Calculated properties

According to WC, RuCuGa (I4mm) has a density of states within about 0.2 eV of the Fermi level of 0.960 states/eV per atom and a mean Fermi velocity of 2.984 10⁵ m/s. According to PET-MAD-S 1.6 (machine-learned potential), PtCuAl₄ (Cmmm) has a volume of 17 Å³ per atom. According to PET-OMat-S (machine-learned potential), BiCuSeO (P4/nmm) (at a pressure of 2.5 GPa) (remark: without LO-TO splitting) has a highest zone-center phonon of 424 cm⁻¹. At the PET-OMAD-S (machine-learned potential) level, HgZn₂Se₃ (Immm) (at a pressure of 5 GPa) shows a volume of 19 Å³ per atom.